First-principles data

* gaseous CoMe(CO)3, name: tricarbonyl(methyl)cobalt: ωB97X-D3(BJ) (remark: a ground state's spin is unsure) shortest central atom–ligand distance d(Co–C) 1.779 Å, longest Co(center)–C(ligand) distance 1.993 Å, smallest C–Co–C bond angle 84 °, largest C–Co–C bond angle 175 °
* amorphous-phase InGaZnO4, Ga atom (neighbours O at 1.82, 1.83, 1.85 and 1.91 Å; nearest metal In at 2.92 Å; 2.92 Å from the defect) at interstitial H (charge 0; as H on metal; nearest metals Zn at 1.7 Å, Zn at 2.7 Å, Zn at 2.8 Å, Ga at 2.9 Å and Zn at 3.0 Å): HSE06 on r²SCAN geometries (remark: a learned potential made the glass; this form is never the stable one in HSE06) spin-up minus spin-down s-electron count in the atomic PAW sphere -0.001 electrons, on-site p spin magnetisation within the PAW radius -0.001 electrons, d-projected spin population within the atomic PAW sphere 0.000 electrons
* monoclinic HfO2(001) on amorphous SiO2, O atom (bonded to 1 H at 0.96 Å and 3 Hf at 2.18 to 2.28 Å; bonded to the added H; 4.5 Å into the monoclinic HfO2 from the interface) at interstitial H (charge +1; 4.8 Å into the monoclinic HfO2 from the interface) in a stack: HSE06 (remark: one small model of the interface) IAO-derived net atomic charge q(O) in the ground state -0.73 e
* rutile TiO2 supercell (16 formula units) with 1 Ta substituting for Ti and 1 N for O, lowest arrangement found, stress-free, space group Cm, the ideal rutile cell's axes a ≤ b: r²SCAN+rVV10 (remark: this method missed its lab check; functionals disagree on how polar it is; the cell is polar, so this may be a frozen ferroelectric's response; undoped rutile TiO2 comes out much too soft) soft-mode wavenumber along a 56 cm-1, ω_soft (E ∥ b) 56 cm-1, c-axis soft-mode frequency 67 cm-1, Δε_soft/ε_ion along a 0.21, soft-mode fraction of the ionic dielectric constant along b 0.21, Δε_soft/ε_ion along c 0.43